Simulation summary

When InSbSe3 (space group R3m, rhombohedral) ((0001)-plane biaxial strain: +1.5%, cell clamped out of plane) is calculated with rVV10, the harmonic average of the effective mass of holes over crystal directions is 0.407 m0, the strain energy per atom is 4.157 meV per atom and the average of the two in-plane principal stresses (tension taken as positive) is 1.572 GPa.

We ran PBE on Li2NbBiO6 (space group R3) (+2% uniaxial strain along [0001]) and found that its harmonic average of the effective mass of holes over crystal directions is 1.946 m0, its strain energy per atom is 1.331 meV per atom and its uniaxial stress (+ tensile, − compressive) is 1.685 GPa.

We ran PBE on CdSc2S4 (space group Aem2, orthorhombic) (remark: doubtful) and found that its harmonic average of the effective mass of holes over crystal directions is 3.455 m0.

When Sn3S5Se (space group P3m1, trigonal) (at 0.5 GPa) is calculated with r2SCAN+rVV10, the harmonic average of the effective mass of holes over crystal directions is 0.563 m0.

We ran PBE on PbAl2ZrO6 (space group R32, rhombohedral) and found that its harmonic average of the effective mass of holes over crystal directions is 1.361 m0.

When Fe2GeS2Se (space group Pc, monoclinic) (ε_[001] = -1.6%, uniaxial) is calculated with PBEsol (remark: doubtful), the harmonic average of the effective mass of holes over crystal directions is 0.563 m0.

When pyrophanite (MnTiO3) (with the lattice vectors of ZnTiO3) is calculated with WC (remark: doubtful), the harmonic average of the effective mass of holes over crystal directions is 1.712 m0.

When Li7AgO4 (space group P-43m, cubic) (with the lattice vectors of NaLi7O4) is calculated with PBE, the harmonic average of the effective mass of holes over crystal directions is 1.822 m0.

We ran PBEsol on Cd2ZnSe3 (space group P3m1, trigonal) and found that its harmonic average of the effective mass of holes over crystal directions is 0.186 m0.

We ran r²SCAN on ScInSi2O7 (space group C2, monoclinic) and found that its harmonic average of the effective mass of holes over crystal directions is 2.436 m0, its shear modulus (VRH average) is 72.93 GPa, its Young's modulus E in the Hill approximation is 191.6 GPa, its VRH Poisson's ratio is 0.314 and its speed of sound (longitudinal, polycrystalline) is 7.988 km/s.

When Li2KInF6 (space group Fm-3m, cubic) is calculated with PBEsol, the harmonic average of the effective mass of holes over crystal directions is 1.855 m0.

When GeSi5N8 (space group Pm) is calculated with PBEsol, the harmonic average of the effective mass of holes over crystal directions is 1.060 m0.

We ran r²SCAN on Cd2GeSiO6 (space group R3) (remark: doubtful) and found that its harmonic average of the effective mass of holes over crystal directions is 2.220 m0.

We ran PBE on Ca2WMoO8 (space group C2, monoclinic) (remark: doubtful) and found that its harmonic average of the effective mass of holes over crystal directions is 3.550 m0.

We ran PBE+D3(BJ) on ordered ZnS0.8Se0.2 (space group R3m, rhombohedral) (ε_[11-20] = -1.5%, uniaxial) and found that its harmonic average of the effective mass of holes over crystal directions is 0.415 m0.

We ran LDA on a nanosheet of ordered GaSe0.5S0.5 (biaxial strain ε∥ = +0.5%) (remark: doubtful) and found that its harmonic average of the effective mass of holes over crystal directions is 2.881 m0.